{"formula": "3C-CSi", "sg": "F-43m", "case": "Co atom occupying a Si lattice site (Co_Si), 3C polytype, charge -1, spin 2, about D2d symmetry, nucleus: Si with 4 C at 1.88 to 1.89 Å, 6.16 Å from the atom with the most spin, mean of 4 alike", "xc": "r2SCAN on HSE06 geometries", "∫(ρ↑ − ρ↓) dV over the atom's Voronoi cell [electrons]": 0.003}
{"formula": "monoclinic HfO2", "sg": "P21/c", "case": "N on O's site next to Ta on Hf's site, charge +1, spin 1/2, on the O site with 3 Hf at a mean 2.08 Å, about C1 symmetry, nucleus: Hf with 6 O at 2.05 to 2.24 Å and 1 N at 2.16 Å, 2.16 Å from the atom with the most spin", "xc": "DD-PBE0 on HSE06 geometries", "remark": "this charge is never the stable one", "∫(ρ↑ − ρ↓) dV over the atom's Voronoi cell [electrons]": 0.003}
{"formula": "diamond cubic Si", "sg": "Fd-3m", "case": "vanadium at an interstitial site complexed with Au at a substitutional site, charge 0, spin 1, about C3v symmetry, nucleus: Si with 4 Si at 2.36 to 2.42 Å and 1 V at 2.74 Å, 2.74 Å from the atom with the most spin, mean of 3 alike", "xc": "PBEsol on HSE06 geometries", "∫(ρ↑ − ρ↓) dV over the atom's Voronoi cell [electrons]": 0.072}
{"formula": "ordered Hf₀.₅Zr₀.₅O₂", "sg": "Pc", "case": "Sc atom occupying a Hf lattice site complexed with a N atom occupying an O lattice site (Sc_Hf–N_O), polar orthorhombic phase, Hf and Zr in alternate (001) planes, charge +3, spin 1/2, on the O site with 2 Hf and 1 Zr at a mean 2.11 Å, about C1 symmetry, nucleus: Hf with 6 O at 2.05 to 2.23 Å and 1 N at 2.30 Å, 2.3 Å from the atom with the most spin", "xc": "r2SCAN on HSE06 geometries", "∫(ρ↑ − ρ↓) dV over the atom's Voronoi cell [electrons]": 0.002}
{"formula": "baddeleyite (O₂Zr)", "case": "Ta atom occupying a Zr lattice site complexed with a Ca atom occupying a Zr lattice site (Ta_Zr–Ca_Zr), charge -2, spin 1/2, about C1 symmetry, nucleus: Zr with 7 O at 2.06 to 2.27 Å, 3.43 Å from the atom with the most spin", "xc": "PBEsol on HSE06 geometries", "∫(ρ↑ − ρ↓) dV over the atom's Voronoi cell [electrons]": 0.020}